Ti6N5 (C2/m) by r²SCAN => logarithmic moment ω_log of the Eliashberg spectral function at the r2SCAN level 39.5 meV, r2SCAN London penetration depth λL in the clean limit 71 nm, ξ_clean (r²SCAN) 92 nm, relative width of the superconducting gap distribution on the Fermi surface (r2SCAN functional) 54 %, twice the first moment of the Eliashberg function α²F(ω) in r2SCAN 1127 meV²
C16 NiZr2 by r²SCAN => logarithmic moment ω_log of the Eliashberg spectral function at the r2SCAN level 12.1 meV, r2SCAN London penetration depth λL in the clean limit 85 nm, ξ_clean (r²SCAN) 43 nm, relative width of the superconducting gap distribution on the Fermi surface (r2SCAN functional) 42 %, twice the first moment of the Eliashberg function α²F(ω) in r2SCAN 177 meV²
Ga3ZnTi2 (No. 65) by r²SCAN => logarithmic moment ω_log of the Eliashberg spectral function at the r2SCAN level 22.4 meV, twice the first moment of the Eliashberg function α²F(ω) in r2SCAN 165 meV²
NbTiAs (No. 62) by r²SCAN => logarithmic moment ω_log of the Eliashberg spectral function at the r2SCAN level 22.5 meV, r2SCAN London penetration depth λL in the clean limit 74 nm, ξ_clean (r²SCAN) 2826 nm, twice the first moment of the Eliashberg function α²F(ω) in r2SCAN 213 meV²
Nb2TiC2 (No. 166) by r²SCAN => logarithmic moment ω_log of the Eliashberg spectral function at the r2SCAN level 31.4 meV, twice the first moment of the Eliashberg function α²F(ω) in r2SCAN 459 meV²
Al3Dy2Si2 (No. 12) by r²SCAN => logarithmic moment ω_log of the Eliashberg spectral function at the r2SCAN level 22.0 meV, twice the first moment of the Eliashberg function α²F(ω) in r2SCAN 207 meV²
Nb3Te2 (I4/mmm) by r²SCAN => logarithmic moment ω_log of the Eliashberg spectral function at the r2SCAN level 14.2 meV, r2SCAN London penetration depth λL in the clean limit 59 nm, ξ_clean (r²SCAN) 445 nm, relative width of the superconducting gap distribution on the Fermi surface (r2SCAN functional) 84 %, twice the first moment of the Eliashberg function α²F(ω) in r2SCAN 149 meV²